DFT results

MnP-type ZrTe (Pnma), (010) surface, 7.6 Å film by WC (remark: doubtful: it includes the strain energy of another functional's geometry) → γ_surf 1.09 J/m²
Cd2STe (P3m1) by Stillinger-Weber (force field) → V/N 29.1 Å3/atom